{"formula": "Na₄WO₅ (sodium tungsten oxide)", "sg": "C2/c", "xc": "r2SCAN", "ρ_calc [g/cm^3]": 5.01, "cohesive energy (E_coh) [eV/atom]": 4.75}
{"formula": "SrCa₇V₆O₁₄ (strontium calcium vanadium oxide)", "sg": "R-3", "xc": "r2SCAN+U", "ρ_calc [g/cm^3]": 4.38, "energy relative to the most stable decomposition products [meV/atom]": 66}
{"formula": "Ac₃BiTe₃ (actinium bismuth telluride)", "sg": "R3c", "xc": "r2SCAN+rVV10", "ρ_calc [g/cm^3]": 8.39, "energy relative to the most stable decomposition products [meV/atom]": -24, "cohesive energy (E_coh) [eV/atom]": 4.83}
{"formula": "Ti-Cu-Ga compound Ti₆CuGa", "sg": "P3m1", "xc": "r2SCAN", "ρ_calc [g/cm^3]": 5.41, "energy relative to the most stable decomposition products [meV/atom]": 73, "cohesive energy (E_coh) [eV/atom]": 4.50, "total density of states (TDOS) at EF [per eV per atom]": 0.80}
{"formula": "SrCoMoN3", "sg": "P21/c", "xc": "r2SCAN+rVV10", "ρ_calc [g/cm^3]": 5.49, "energy relative to the most stable decomposition products [meV/atom]": 75, "cohesive energy (E_coh) [eV/atom]": 5.20}
{"formula": "Cr-Zn compound Cr₂Zn", "sg": "Cmme", "xc": "r2SCAN", "ρ_calc [g/cm^3]": 6.94, "cohesive energy (E_coh) [eV/atom]": 2.78, "total density of states (TDOS) at EF [per eV per atom]": 0.209}
{"formula": "PAt3O4", "sg": "P2/c", "xc": "r2SCAN+rVV10", "ρ_calc [g/cm^3]": 6.26, "energy relative to the most stable decomposition products [meV/atom]": -76}
{"formula": "La-Th-Os-Ga compound LaTh₂Os₂Ga₂", "sg": "Immm", "xc": "r2SCAN", "ρ_calc [g/cm^3]": 11.44, "cohesive energy (E_coh) [eV/atom]": 5.88, "total density of states (TDOS) at EF [per eV per atom]": 0.84}
{"formula": "PbMg₂O₄ (lead magnesium oxide)", "sg": "Pmma", "xc": "r2SCAN", "ρ_calc [g/cm^3]": 6.33, "energy relative to the most stable decomposition products [meV/atom]": 34, "cohesive energy (E_coh) [eV/atom]": 4.61}
{"formula": "CPN3", "sg": "Pnma", "xc": "r2SCAN+rVV10", "ρ_calc [g/cm^3]": 2.06, "energy relative to the most stable decomposition products [meV/atom]": 203, "cohesive energy (E_coh) [eV/atom]": 5.19}
{"formula": "Ag2Hg2GeO5", "sg": "C2", "case": "no spin", "xc": "r2SCAN+rVV10", "ρ_calc [g/cm^3]": 8.53, "cohesive energy (E_coh) [eV/atom]": 3.39}
{"formula": "Sr₂Nb₂O₅ (strontium niobium oxide)", "sg": "I4/mmm", "xc": "r2SCAN", "ρ_calc [g/cm^3]": 5.73, "energy relative to the most stable decomposition products [meV/atom]": 62, "cohesive energy (E_coh) [eV/atom]": 6.26, "total density of states (TDOS) at EF [per eV per atom]": 0.29}
{"formula": "IrV₂O₇ (iridium vanadium oxide)", "sg": "C2", "xc": "r2SCAN+rVV10", "ρ_calc [g/cm^3]": 5.47, "energy relative to the most stable decomposition products [meV/atom]": 233, "cohesive energy (E_coh) [eV/atom]": 5.56, "total density of states (TDOS) at EF [per eV per atom]": 0.19}
{"formula": "MoCoP₄ (molybdenum cobalt phosphide)", "sg": "P2₁", "case": "non-spin-polarized", "xc": "r2SCAN+rVV10", "ρ_calc [g/cm^3]": 5.56, "cohesive energy (E_coh) [eV/atom]": 4.71, "total density of states (TDOS) at EF [per eV per atom]": 0.163}
{"formula": "Sr₂Y₂O₅ (strontium yttrium oxide)", "sg": "Pbam", "xc": "r2SCAN", "ρ_calc [g/cm^3]": 5.15, "energy relative to the most stable decomposition products [meV/atom]": 37, "cohesive energy (E_coh) [eV/atom]": 6.34}
{"formula": "Ba₃B₂ (barium boride)", "sg": "Cmcm", "xc": "r2SCAN", "ρ_calc [g/cm^3]": 3.60, "cohesive energy (E_coh) [eV/atom]": 3.79, "total density of states (TDOS) at EF [per eV per atom]": 0.65}
{"formula": "Mo(N₃)₃", "sg": "Pm-3m", "xc": "PBEsol", "ρ_calc [g/cm^3]": 1.43, "energy relative to the most stable decomposition products [meV/atom]": 488, "total density of states (TDOS) at EF [per eV per atom]": 0.20}
{"formula": "BaSn2Sb2", "sg": "Pnma", "xc": "r2SCAN+rVV10", "ρ_calc [g/cm^3]": 6.06, "energy relative to the most stable decomposition products [meV/atom]": 33, "cohesive energy (E_coh) [eV/atom]": 3.46, "total density of states (TDOS) at EF [per eV per atom]": 0.06}
{"formula": "InTaO (indium tantalum oxide)", "sg": "P2₁/m", "xc": "r2SCAN", "ρ_calc [g/cm^3]": 9.84, "cohesive energy (E_coh) [eV/atom]": 5.82, "total density of states (TDOS) at EF [per eV per atom]": 0.34}
{"formula": "Ni₅CuSbSe₂", "sg": "I4mm", "xc": "r2SCAN", "ρ_calc [g/cm^3]": 8.20, "cohesive energy (E_coh) [eV/atom]": 4.05, "total density of states (TDOS) at EF [per eV per atom]": 0.665}
{"formula": "NiSb₂Te₅", "sg": "R-3m", "xc": "r2SCAN+rVV10", "ρ_calc [g/cm^3]": 6.94, "energy relative to the most stable decomposition products [meV/atom]": 65, "cohesive energy (E_coh) [eV/atom]": 2.98, "total density of states (TDOS) at EF [per eV per atom]": 0.41}
{"formula": "Ga₆B (gallium boride)", "sg": "P1", "xc": "r2SCAN", "ρ_calc [g/cm^3]": 5.80, "energy relative to the most stable decomposition products [meV/atom]": 70, "cohesive energy (E_coh) [eV/atom]": 3.25, "total density of states (TDOS) at EF [per eV per atom]": 0.17}
{"formula": "Ca3Co2O5", "sg": "C2", "xc": "r2SCAN+U", "ρ_calc [g/cm^3]": 4.24, "energy relative to the most stable decomposition products [meV/atom]": 89}
{"formula": "Ba₃(BO₃)₂", "sg": "R-3m", "case": "non-spin-polarized", "xc": "r2SCAN", "ρ_calc [g/cm^3]": 4.92, "cohesive energy (E_coh) [eV/atom]": 6.23}